{"compound": "Ba6SnGeO2", "space_group": "Pmma", "system": "2 + 2 superlattice", "method": "PBEsol", "formation enthalpy [eV atom⁻¹]": -1.4}
{"compound": "chalcopyrite ZnSiP2", "space_group": "I-42d", "method": "PET-OMAD-S+D3(BJ) (machine-learned potential)", "formation enthalpy [eV atom⁻¹]": -0.3, "experiment": "formation enthalpy -123.9 kJ/mol"}
{"compound": "ordered AlAs₀.₅P₀.₅", "space_group": "P3̄m1, #164", "system": "2/2 superlattice", "method": "HSE06", "formation enthalpy [eV atom⁻¹]": -0.4}
{"compound": "Ta₄ReWCr₂", "space_group": "Pmm2, #25", "method": "r²SCAN", "formation enthalpy [eV atom⁻¹]": -0.1}